Computed values

Crystal, System, Functional, Remark, Result
α-cristobalite SiO2(101) with 4.9 single silanols per nm², "C atom (in a molecule with no bond to the surface; bonded to 3 H and O; one of 2 alike) of intact adsorbed SiMe2(OMe)2, coverage 0.61 per nm²", r²SCAN ΔSCF on r²SCAN+rVV10 geometries, "its lab check passed, but had no case like this", BE(C 1s) relative to E_vac of the surface prior to adsorption (single-line experimental calibration) 292.10 eV
"HfO2(-111) (monoclinic, hydroxylated, terminal OH 2.3/nm², bridging OH 2.3/nm²)", "band of the bend of OH bonded to two Hf (the 3rd highest in wavenumber of 3 such; one mode per cell) at the reacting site after the step O-H* + HfBr4 → O-HfBr3* + HBr, computational cell 1.3 nm² in area", PBEsol, such values missed their lab check in r2SCAN+rVV10; the product may have lower forms, ω_harm 738 cm-1
P21/c Hf0.5Zr0.5O2 co-doped with 6.25% Al on the cation sublattice and 3.12% Cl on the anion sublattice, "relaxed lattice parameters and positions (zero stress), one Hf15Zr15Al2O62Cl2 SQS, no configurational averaging", PBEsol, not checked against measurements, mean high-frequency relative permittivity 5.07
clean Cu(111), "surface Cu atom (bonded to 9 Cu, and to Hf of the adsorbate; level with the adsorbate-free surface's top heavy atom; one of 2 alike) beside intact adsorbed Hf(OtBu)4, surface concentration Γ = 0.67 nm⁻²", r²SCAN+rVV10, -, length of the shortest copper–copper bond 2.47 Å; longest Cu–Cu bond length 2.53 Å; distance from surface Cu to the bonded Hf atom of the adsorbate 2.94 Å